Simulation summary

At the r²SCAN level, ZrSi3C4 in R3m shows a ΔEf of -0.18 eV/atom. At the GGA-PBEsol level, LaCdSi in I41md shows a volume per atom of 24.3 Å³ per atom. According to LDA, gamma-TiCu (remark: without LO-TO splitting) has a highest phonon wavenumber at q = 0 (without LO–TO splitting) of 318 1/cm. At the GGA-PBEsol level, K2MgSnS4 in I-42m shows a B0 of 26 GPa. According to BEEF-vdW, Ta3NbAs4Se4 in Pm has a ΔEf of -0.34 eV/atom. At the DD-PBE0 level, Cd2STe in Pmn21 (at 1.5 GPa) shows a computed band gap of 1.32 eV. According to GGA-PBEsol, Cs4Ca2Te3S in Cm has an average electron effective mass of 0.30 m_0. At the GGA-PBEsol level, Cr2Ga in I4/mmm shows a lowest zone-center optical phonon frequency (negative if imaginary) of 206.7 1/cm. According to rMS-RPBEl, YHfP2 in R-3m has a ΔEf of -1.47 eV/atom. According to GGA-PBEsol, Sr2Ge4Te5S in C2/m has a volume per atom of 28.1 Å³ per atom. According to r²SCAN, W2Mo3N5 in P-6m2 has a volume per atom of 10.1 Å³ per atom. At the HSE level, AgYPd2 in P4/mmm shows a volume per atom of 18.6 Å³ per atom. According to r²SCAN, AgGa4AlS8 in P-42m has a hole effective mass (harmonic mean over directions) of 1.196 m_0. According to r²SCAN, Ti3In in Pm-3n has a volume per atom of 18.0 Å³ per atom. At the r2SCAN+SOC level, ordered MnIn0.5Ga0.5 in P4/mmm shows a magnetic moment per atom of 1.80 μ_B/atom. At the PET-OMAD-S (machine-learned potential) level, In3P2As in Pmn21 shows an elastic Debye temperature θD of 269.6 K. At the PBEsol+DMFT level, Ru2PtAl3 in Cmmm shows a maximum long-time d-shell magnetic moment in the paramagnetic phase of 0.041 μ_B, a largest instantaneous d-shell moment m_inst of 1.355 μ_B and a quasiparticle mass renormalisation of 1.087. At the PET-MAD-S 1.6 (machine-learned potential) level, TlCu3O2 in P2 (under 10 GPa pressure) (remark: without LO-TO splitting) shows a highest phonon wavenumber at q = 0 (without LO–TO splitting) of 720 1/cm. At the PET-OMAD-S (machine-learned potential) level, V4Au2CN in P-3m1 shows a lowest zone-center optical phonon frequency (negative if imaginary) of 59.15 1/cm. According to mBEEF, Sr2Ru4Si2AsP in Amm2 (uniaxial strain ∥ [010]: -3%) has a volume per atom of 18.1 Å³ per atom. At the TM level, ordered Ti5Al0.5Ga0.5 in C2/m shows a ΔEf of -0.19 eV/atom. At the GGA-PBEsol level, Al3PAs2 in P63mc shows a volume per atom of 22.0 Å³ per atom. According to r²SCAN, Zn3Ge in Pm-3m (remark: doubtful) has an average Fermi velocity of 13.35 10⁵ m/s. At the r²SCAN level, WRu2Pt in P4/mmm shows a computed band gap of 0.00 eV. According to r²SCAN, MgCd2ZnSO3 in Pm (uniaxial strain ∥ [010]: +1.6%) has a volume per atom of 15.8 Å³ per atom. According to LDA, InAl3P3Sb in Pmm2 (ε_biax = +1.5% in the (001) plane) has a volume per atom of 23.4 Å³ per atom. At the r²SCAN level, AgNiSn in P42/mmc shows a computed band gap of 0.00 eV. At the optB88-vdW level, Cu2ZnHfS4 in I-42m shows a volume per atom of 20.3 Å³ per atom. According to TASK, Ba2AgSb in Fm-3m (with the lattice vectors of Ca2AgSb) has a computed band gap of 0.49 eV. At the rVV10 level, SiSTe in R-3m (ε_biax = -1.5% in the (0001) plane) shows a volume per atom of 22.9 Å³ per atom. At the HSE03+SOC level, CaTl2Te4 in Cccm shows a computed band gap of 0.28 eV. At the r²SCAN level, Ba2MgIn3 in Cm shows a ΔEf of -0.54 eV/atom.